DFT results

PBE predicts that 4H-silicon carbide in #186 (input structure: variant 2 in space group P63mc) has a formation energy of -0.27 eV/atom. Experimentally, SiC (P63mc) has a formation enthalpy of -66.6 kJ/mol (4H).

LDA predicts that the tungsten iron boride W3FeB8 in #156 has a density of states within about 0.4 eV of the Fermi energy of 0.318 states/eV per atom, a spin polarization near the Fermi level of -16.96 % and a highest spin moment of any atom of 1.290 μB.

PBE+D3(BJ) predicts that the niobium tungsten sulfide NbW3S8 in #25 (-1% isotropic strain within the (010) plane) has a distance from sulfur to the furthest atom in its first coordination sphere of 2.442 Å and a strain along the (010) plane normal of 0.278 %.

PBEsol gives the tungsten molybdenum carbide WMoC in #156 (under uniaxial strain of -4.5% in the [1-100] direction) a lattice parameter along the a axis of 2.933 Å, a lattice parameter c of 4.723 Å, a ρ_calc of 13.43 g/cm³, a mean nearest-neighbour (NN) spacing of 2.081 Å, a d_min(Mo–first shell) of 2.078 Å and a distance from molybdenum to the furthest atom in its first coordination sphere of 2.103 Å.

rSCAN gives Hf3Zr2O10 in I4/mmm an atomic volume of 10.7 Å³/atom.

PBEsol predicts that the palladium platinum telluride PdPtTe2 in #164 (at a pressure of 3 GPa) has a density of states within about 0.2 eV of the Fermi energy of 0.514 states/eV per atom.

PBEsol predicts that HfGeSi4N8 in #82 (under uniaxial strain of +1.5% in the [001] direction, other dimensions fixed) has an E_strained − E_unstrained of 1.412 meV atom⁻¹ and a uniaxial stress (+ tensile, − compressive) of 3.133 GPa.

r2SCAN predicts that the barium hafnium zirconium oxide Ba3HfZr2O9 in #65 has a calculated lowest direct bandgap of 4.077 eV.

PBEsol predicts that W5Ge4Si6 in #8 (-2% isotropic strain within the (001) plane) has a density of states within about 0.4 eV of the Fermi energy of 0.178 states/eV per atom and a mean biaxial stress (tension positive) of -11.29 GPa.

PBEsol predicts that AgCu3Ni2Sn2 intermetallic in #25 (under uniaxial strain of +1.5% in the [100] direction) has an atomic volume of 14.1 Å³/atom.

MACE-MPA-0 (machine-learned potential) predicts that the magnesium scandium zirconium oxide MgSc2ZrO6 in #14 has an atomic volume of 11.4 Å³/atom.

LDA gives the magnesium cobalt oxide MgCoO2 in #47 (+2% isotropic strain within the (100) plane) a lattice parameter along the a axis of 2.811 Å, a unit-cell parameter b of 3.029 Å, a lattice parameter c of 4.239 Å, a ρ_calc of 5.301 g/cm³, a mean nearest-neighbour (NN) spacing of 2.066 Å and a d_min(Mg–first shell) of 2.066 Å.